We ran DFT-r2SCAN on NbO(PO4) [Pna21] and found that its net magnetic moment μ is 0.0 μB per atom. When ReOs6Ir [Pmm2] is calculated with DFT-r2SCAN, the reflectance at a wavelength of 58.4 nm from time-dependent density functional theory is 43.0 %, the reflectance at a wavelength of 30.4 nm from time-dependent density functional theory is 1.51 %, the TD-DFT optical penetration depth δp at λ = 58.4 nm is 3.4 nm and the TD-DFT optical penetration depth δp at λ = 30.4 nm is 21.3 nm. When rhombohedral Ba2Pb2ZrO6 [R-3] is calculated with r²SCAN with independent particles and HSE06's gap, at 589 nm, the optical birefringence at λ = 589 nm (provided ħω is below the direct bandgap) is 0.029 and the refractive index at 589 nm (for photon energies below the direct gap) is 2.09. When chalcopyrite zinc germanium phosphide is calculated with HSE06 with spin-orbit coupling where it matters, averaged at 300 K, the average hole effective mass (HSE06) is 0.43 m₀. Experimentally, ZnGeP2 (I-42d) has a hole mass of 0.5 m_e (260 to 430 K, transport). We ran DFT-r2SCAN on tetragonal TlAlSi2O6 [I4_1/a] and found that its formation energy per atom is -2.8 eV/atom. When monoclinic In8Sn2O15 [C2/c] (wavelength: 633, thickness: 10) is calculated with DFT-r2SCAN, the 633 nm reflectivity contrast between light polarizations is 0 points, the mean absorption cross section per unit volume of a small sphere in water at wavelengths from 400 to 700 nm is 1.9 μm² per μm³, the mean absorption cross section per unit volume of a small sphere in water at wavelengths from 700 to 1350 nm is 35.3 μm² per μm³ and the avg. imaginary dielectric constant from band-to-band transitions (800–2500 nm) is 0.7. When hexagonal KSnSb [P6_3mc] is calculated with DFT-r2SCAN, the formation energy per atom is -0.4 eV/atom. We ran r²SCAN+rVV10 on trigonal silicon diiodide (SiI2) [P-3m1] and found that its mass per unit volume is 4.58 g/cm^3, its ΔE vs. competing phases is 310 meV/atom and its cohesive energy per atom is 2.61 eV/atom. When tetragonal SrPbSe2 [I4_1/amd] (carriers: both) is calculated with DFT-HSE06, the hole Fermi surface complexity factor (HSE06) is 13.3, the assured valence-band Fermi surface complexity factor Nv*K* from HSE06 is 13.3, the minimum vertical separation between the two highest valence bands near the VBM (HSE06) is 0.02 eV and the average effective mass of the heavier carrier (HSE06) is 0.29 m₀. When tetragonal MnTiO4 [I4_1md] is calculated with r²SCAN+U, the average volume per atom is 10 Å^3/atom. When rhombohedral ScV(BO3)2 [R-3] is calculated with DFT-r2SCAN, the bulk modulus B is 190 GPa. We ran DFT-PBEsol on tetragonal Au4Be3 [I4/mmm] and found that its e-ph-limited resistivity at 300 K, minimised over current direction is 9.14 uOhm cm, its ρ_max/ρ_min over crystal directions is 1.17, its ρph(77 K) from Ziman's resistivity formula is 1.76 uOhm cm, its relative temperature coefficient of the electron-phonon resistivity, d(ln ρ)/dT, at 300 K is 0.367 % per K, its Drude relaxation time at 300 K is 7.6 fs and its DFT-PBEsol intraband plasma frequency is 8.21 eV. When the (10-10) surface plane of hexagonal Mg2BiN [P6_3/mmc] is calculated with DFT-r2SCAN, the work function Φ is 3.8 eV. We ran G₀W₀@r²SCAN (with r²SCAN's spin-orbit coupling added) on orthorhombic Cd4OS3 [Pmn2_1] and found that its theoretical direct QP gap (G₀W₀+SOC) is 1.95 eV and its theoretical ΔEg (direct minus fundamental, SOC-corrected G0W0) is 0.00 eV. When trigonal YAl2(BO3)2(OH)3 [P3] is calculated with HSE06 with spin-orbit coupling, the offset of the lowest direct bandgap above the fundamental bandgap (HSE06 hybrid functional with spin–orbit interaction) is 0.15 eV and the decrease in the HSE06 bandgap on including SOC is 0.00 eV. When hexagonal HgGa2Se2 [P6_3/mmc] is calculated with HSE06+D3, the theoretical minimum vertical gap between the valence and conduction bands is 1.11 eV, the theoretical SOC-corrected band gap is 0.23 eV, the mass per unit volume is 6.60 g/cm^3 and the ΔE vs. competing phases is 91 meV/atom.